When a surface Zn atom (bonded to 3 O, and to F of the adsorbate; 1.5 Å below the adsorbate-free surface's top heavy atom) beside reacted HF (split into F (on In and Zn) and H (on O)) on bare a-InGaZnO<sub>4</sub> surface (coverage 0.86 per nm²) is calculated with PBEsol ΔSCF on r2SCAN+rVV10 geometries (remark: its lab check passed, but had no case like this; one small patch, and a learned potential made the glass; other products may be lower), the Zn 2p3/2 BE shift from the substrate signal is 0.82 eV.